1. Mn2Co3Si (Cmmm): DFT-PBEsol energy of formation -0.26 eV per atom
2. WPt4Ni3 (I4/mmm): DFT-PBEsol energy of formation -0.19 eV per atom
3. cubic antiperovskite Ca3GeO (Pm-3m): RPA@r²SCAN energy of formation -1.67 eV per atom
4. Ta2WS2Se4 (P3m1): r²SCAN+rVV10 energy of formation -0.87 eV per atom
5. Y6N5F (C2/m): optB88-vdW (remark: doubtful: it includes the strain energy of another functional's geometry) energy of formation -2.40 eV per atom
6. SrPtGe (P213): MACE-MPA-0 (machine-learned potential) energy of formation -0.89 eV per atom
7. BaRh2S6 (P-31m): DFT (r2SCAN) energy of formation -0.61 eV per atom
8. AgCu3Al6 (P3m1): hybrid DFT (HSE06) energy of formation -0.10 eV per atom
9. PtAuF4 (C2/m): WC energy of formation -0.83 eV per atom
10. Mg4Zn3CdS8 (C2): hybrid DFT (HSE06) energy of formation -1.21 eV per atom
11. Ca2FeRu3Si2P2 (Ima2): PET-OMat-S (machine-learned potential) energy of formation -0.79 eV per atom
12. WCo2Al3 (P4/mmm): SevenNet-0 (machine-learned potential) (remark: doubtful: it relaxed to a cell whose proportions differ from the given one's by over 8%) energy of formation -0.48 eV per atom
13. SrCaS4 (P4/nbm): hybrid DFT (HSE06) energy of formation -1.48 eV per atom
14. Ag2CuNTe4 (P-42c): MACE-MPA-0 (machine-learned potential) energy of formation 0.26 eV per atom
15. MgHg2Zn3Se6 (Pmm2): DFT (r2SCAN) energy of formation -0.73 eV per atom
16. Ga4TeSe3 (R3m): r²SCAN+D3(BJ) energy of formation -0.60 eV per atom
17. molybdenum disulfide (MoS2) (C2/m): r²SCAN+rVV10 energy of formation -0.89 eV per atom [expt.: MoS2 (molybdenite, P63/mmc): formation enthalpy -271.8 kJ/mol (298.15 K)]
18. TiNb3Co8 (P3m1): DFT-PBEsol energy of formation -0.24 eV per atom
19. Nb4AgAlC2 (P-6m2): optB88-vdW (remark: doubtful: it includes the strain energy of another functional's geometry) energy of formation -0.43 eV per atom
20. In6PN2Sb3 (Cm): DFT-PBEsol energy of formation 0.22 eV per atom
21. Ba4Rh2Au2CN (I4/mmm): WC energy of formation -0.54 eV per atom
22. InGa3AsSb3 (P3m1): DFT-PBEsol energy of formation -0.10 eV per atom
23. ZnGeSe (P3m1): hybrid DFT (HSE06) (remark: doubtful: it includes the strain energy of another functional's geometry) energy of formation 0.00 eV per atom
24. Ge6O (P-31m): hybrid DFT (HSE06) energy of formation 0.38 eV per atom
25. Mn2Cd5Ga (Pbam): DFT (r2SCAN) energy of formation 0.05 eV per atom
26. BaPtGe2 (R-3m): DFT-PBEsol energy of formation -0.73 eV per atom
27. Ni9AuSn2 (P4/mmm): DFT (r2SCAN) energy of formation -0.04 eV per atom
28. Hf2SnGeO8 (Cmmm): r²SCAN+rVV10 (remark: doubtful: it includes the strain energy of another functional's geometry) energy of formation -2.93 eV per atom
29. Ru5Mn3 (I4/mmm): DFT (r2SCAN) (remark: not the ground state; doubtful) energy of formation 0.03 eV per atom
30. AuAgF6 (P3): SevenNet-l3i5+D3(BJ) (machine-learned potential) (remark: doubtful: it relaxed to a cell whose proportions differ from the given one's by over 8%) energy of formation -1.03 eV per atom
31. MnPt2 (Pnma): DFT-PBEsol energy of formation -0.34 eV per atom
32. IrCo2PdGa4 (C2): DFT (r2SCAN) energy of formation -0.33 eV per atom